- zinc-blende GaP [F-43m], Te on P's site next to a vacancy of Ga, charge +1, spin 3/2, about C3v symmetry, nucleus: Te with 3 Ga at 2.68 Å, part of the defect, 3.52 Å from the atom with the most spin: r2SCAN on HSE06 geometries (remark: the ground state is unsure; the isotropic part lacks core polarization; in a test radical the isotropic part was over 25% off the all-electron value) Fermi contact hyperfine coupling of ¹²⁵Te -634 MHz, anisotropic ¹²⁵Te hyperfine constant b (A∥ = a + 2b) -50.1 MHz
- amorphous indium gallium zinc oxide with an atomic ratio of In:Ga:Zn = 10:1:1, O atom (bonded to 2 In and 1 Zn; to 3 In and 1 Zn without the defect; 3.00 Å from the defect) at interstitial H (charge +1; as a hydroxyl; nearest metals In at 2.6 Å, In at 2.6 Å, Zn at 2.7 Å, In at 2.8 Å and In at 3.3 Å): HSE06 on r2SCAN geometries (remark: such values missed their lab check; a learned potential made the glass) nuclear quadrupole coupling constant C_Q of ¹⁷O 4.69 MHz
- cubic BAs [F-43m], Er on B's site: r2SCAN with HSE06 band edges highest stable charge state 2 e, minimum stable charge state 0.00 e
- a-GaZnO (Ga:Zn = 2:1), O atom (neighbours Ga at 1.85 Å (which has 4 O), Ga at 1.92 Å (4 O), Ga at 1.96 Å (5 O); 2.21 Å from the defect) at an O vacancy (charge +2; the missing O was bonded to 3 Ga; nearest metals Ga at 2.0 Å, Ga at 2.2 Å, Ga at 2.4 Å, Zn at 3.1 Å and Ga at 3.1 Å), smeared by 1 eV, energy axis anchored to the peak position measured for ZnO: r2SCAN with half a core hole (remark: such values missed their lab check; a learned potential made the glass) O K-edge onset energy (σ = 0.25 Mb) 532.96 eV, intensity-weighted mean energy of the O K-edge absorption (528–548 eV) 539.19 eV, 1st peak energy in O K-XANES (of 3 peaks) 535.0 eV, O K-edge NEXAFS peak energy (2nd peak out of 3) 539.5 eV, energy position of peak 3 of 3 in the O K-edge absorption spectrum 542.6 eV